compound, symmetry, case, theory, remark, specific surface energy [J/m2]
MnNi2Zn, I4/mmm, "(100)-oriented surface, thickness t = 7.5 Å", HSE12s, doubtful: it includes the strain energy of another functional's geometry, 0.9